At the HSEsol level, the Y–Ta complex (YHf–TaHf) in baddeleyite-type hafnium oxide (in its lowest form at each charge) (remark: not checked against measurements) shows a relaxation volume (charge 0) of 2.9 Å³, a slope of the formation energy with tensile biaxial strain in the (001) plane (charge 0) of -54 meV/% and a slope of the formation energy with tensile strain under uniaxial stress along [100] (charge 0) of -19 meV/%.